Simulation summary

According to DFT (LDA), polar orthorhombic (Pca21) Hf₀.₅Zr₀.₅O₂ with Er on 6.25% of the cation sites and compensating vacancies on 1.56% of the O sites (ε = -2% (biaxial), (001) film, Hf₁₅Zr₁₅Er₂O₆₃ SQS supercell, uniform P reversal, spacer and polar layers trading places) (remark: not checked against measurements) has a ferroelectric switching barrier of 43.9 meV per formula unit, an E_reversed − E_initial (dopants fixed in place) of 22.8 meV per formula unit and a c-axis spontaneous polarization, half the polarization change on switching of 55.8 μC/cm². According to HSE06 on r²SCAN+rVV10 geometries, wurtzite GaN alloyed with In at 8.33% of the cation sites ((0001) film, εxx = εyy = +2%, single SQS cell (Ga₄₄In₄N₄₈), lowest unconstrained switching pathway found, 48 f.u. switched) (remark: not checked against measurements) has a ferroelectric switching barrier of 99.8 meV per formula unit. At the r²SCAN+rVV10 level, wurtzite-structure GaN containing 12.5 at.% zinc and 4.17 at.% tungsten relative to total cations (0 GPa, one Ga₄₀Zn₆W₂N₄₈ quasirandom supercell, lowest of the unconstrained ferroelectric switching paths found, 48 formula units) (remark: not checked against measurements) shows a ferroelectric switching barrier of 104.7 meV per formula unit. According to HSE06 on r²SCAN+rVV10 geometries, polar Pca2₁ HfO₂ with cation-site fractions of 6.25% Sr and 12.5% Nb (0 GPa, one Hf₂₆Nb₄Sr₂O₆₄ quasirandom supercell, lowest of the unconstrained ferroelectric switching paths found, 32 formula units) (remark: not checked against measurements) has a ferroelectric switching barrier of 22.4 meV per formula unit. According to r²SCAN+rVV10, hexagonal wurtzite Zn₀.₆₇Mg₀.₃₃O with 4.17% anion-site S doping (0 GPa, one Zn₃₂Mg₁₆O₄₆S₂ quasirandom supercell, lowest of the unconstrained ferroelectric switching paths found, 48 formula units) (remark: not checked against measurements) has a ferroelectric switching barrier of 60.2 meV per formula unit. At the r²SCAN+rVV10 level, polar orthorhombic (Pca21) Hf₀.₂₅Zr₀.₇₅O₂ with Ca on 3.12% of the cation sites and compensating vacancies on 1.56% of the O sites (0 GPa, one Zr₂₄Hf₇CaO₆₃ quasirandom supercell, lowest of the unconstrained ferroelectric switching paths found, 32 formula units) (remark: not checked against measurements) shows a ferroelectric switching barrier of 32.7 meV per formula unit. According to DFT-PBEsol, wurtzite AlN alloyed with Y at 33.3% of the cation sites ((0001) film, εxx = εyy = -2%, single SQS cell (Al₃₂Y₁₆N₄₈), lowest unconstrained switching pathway found, 48 f.u. switched) (remark: not checked against measurements) has a ferroelectric switching barrier of 28.6 meV per formula unit. According to DFT (LDA), wurtzite AlN doped with Zr (6.25% of cation sites), charge-compensated by cation vacancies (2.08% of cation sites) ((0001) film, εxx = εyy = 0%, single SQS cell (Al₄₄Zr₃N₄₈), lowest unconstrained switching pathway found, 48 f.u. switched) (remark: not checked against measurements) has a ferroelectric switching barrier of 81.2 meV per formula unit.